DFT results

Task: estimate the r2SCAN+rVV10 result for a shorted capacitor of wurtzite AlN (0001) between Al(110) electrodes (8 cation planes thick, fcc Al strained to fit the film, abrupt single-domain model) (remark: not checked against measurements).
Answer: out-of-plane polarization in the film's middle as a share of the bulk's 100 %

Task: estimate the r2SCAN+rVV10 result for a zero-bias junction of w-AlN(0001) with Ti-terminated TiN(111) on both sides (6 cation planes thick, rock-salt TiN strained to fit the film, abrupt single-domain model) (remark: not checked against measurements; the film is so thin that its interfaces distort its middle).
Answer: out-of-plane polarization in the film's middle as a share of the bulk's 101 %

Q: What does r2SCAN+rVV10 give for a shorted capacitor of tetragonal (P4mm) BaTiO3 (001) between SrO-ended SrRuO3(001) electrodes (17 cation planes thick, ending in TiO2, at -0.6% biaxial strain, cubic perovskite SrRuO3 strained to fit the film, abrupt single-domain model) (remark: not checked against measurements)?
A: The out-of-plane polarization in the film's middle as a share of the bulk's is 69 %.

Q: What does r2SCAN+rVV10 give for a metal-ferroelectric-metal stack of (111)-oriented Pca2_1 Hf0.5Zr0.5O2 and Al(111) electrodes at zero bias (6 cation planes thick, ordered alloy, fcc Al strained to fit the film, abrupt single-domain model, polarization counted from cubic fluorite) (remark: not checked against measurements)?
A: The out-of-plane polarization in the film's middle as a share of the bulk's is 101 %.

Q: What does r2SCAN+rVV10 give for a metal-ferroelectric-metal stack of (001)-oriented P4mm BaTiO3 and Pt(001) electrodes at zero bias (17 cation planes thick, ending in TiO2, at -1% biaxial strain, fcc Pt strained to fit the film, abrupt single-domain model) (remark: not checked against measurements; carriers spilled into the film in r2SCAN+rVV10, so barriers and fields reflect a pinned band edge, not the interface)?
A: The out-of-plane polarization in the film's middle as a share of the bulk's is 83 %.

Q: What does r2SCAN+rVV10 give for a shorted capacitor of polar (Pca21) Hf0.5Zr0.5O2 (001) between Ti-ended TiN(111) electrodes (8 cation planes thick, ordered alloy, rock-salt TiN strained to fit the film, abrupt single-domain model, polarization counted from cubic fluorite, with 1/2 O removed for each outermost cation at its top interface, polarized away from the top interface) (remark: not checked against measurements; the film became distorted at an interface)?
A: The out-of-plane polarization in the film's middle as a share of the bulk's is 87 %.

Task: estimate the r2SCAN+rVV10 result for a shorted capacitor of polar (Pca21) Hf0.5Zr0.5O2 (001) between Mo(110) electrodes (8 cation planes thick, ordered alloy, bcc Mo strained to fit the film, abrupt single-domain model, polarization counted from cubic fluorite, with 1/2 O added and 1/2 H added for each outermost cation at its top interface, polarized away from the top interface) (remark: not checked against measurements).
Answer: out-of-plane polarization in the film's middle as a share of the bulk's 95 %

Q: What does r2SCAN+rVV10 give for a shorted capacitor of wurtzite AlN (0001) between Al-ended CoAl(001) electrodes (8 cation planes thick, CsCl-type CoAl strained to fit the film, abrupt single-domain model) (remark: not checked against measurements)?
A: The out-of-plane polarization in the film's middle as a share of the bulk's is 102 %.